## stannite-type Cu2ZnSnSe4, +3% biaxial strain in the (001) plane
GGA-PBE results
remark: doubtful
strain normal to the (001) plane: -3.855 %

## CsAs4F13 (I-4)
GGA-PBE results
theoretical smallest direct gap: 5.528 eV